Computed values

Crystal	System	Method	Remark	Shortest Mn–Ir interatomic distance involving the solute [Å]	QTAIM charge of the Mn solute [e]	Hirshfeld-partitioned magnetic moment of solute Mn [Bohr magnetons]	Atomic volume of the Mn solute (Voronoi) [Å^3]
Mn at the coincidence interface of Ir(111) with two sheets of graphene	lowest-energy site, 1 solute per 0.83 nm², 13:16 surface-cell match, 13.9° rotation, graphene strained -0.5% and -0.5%	r2SCAN+rVV10	an idealized interface, with no sites tried inside the graphene	2.65	1.04	3.40	13.7